First-principles data

Mo4S5Se3 (No. 156), neutral V_S center (site 4 of 5), 36-atom host supercell by PBE+D3(BJ) → computed E_gap (HOMO-LUMO) 0.128 eV
WGeSi (No. 12) by PET-OMAD-S (machine-learned potential) → E_form -0.21 eV/atom
TaS2 (No. 166), free-standing 2D crystal, layer count 2 by LDA → cleavage energy 0.35 J/m^2
CsRb3H4 (No. 221), K_Cs center, 1/4 substitution by PBE+D3(BJ) (remark: doubtful: it includes the strain energy of another functional's geometry) → substitution energy 0.01 eV